formula	space group	case	functional	calculated band gap Eg [eV]	measured
Ti3V2CN4	R-3m, #166	under uniaxial strain of +2.4% in the [11-20] direction	revPBE	0.00	-
NbCl5	I4/m	-	PBE+rVV10L	1.68	NbCl5 (C2/m): band gap = 2.7 eV
calcium lead tin oxide (CaPbSn2O6)	Pmm2, #25	with the lattice vectors of CaPbZr2O6	PBEsol	0.86	-
ordered Ba0.5Sr0.5TiO3	Imm2, #44	-	PBE0	4.32	Ba0.5Sr0.5TiO3 (alloy, Pm-3m): optical gap = 3.05 eV (film, spin-coated at 5500 rpm on Si(100), annealed 850 C, reflectance Tauc plot)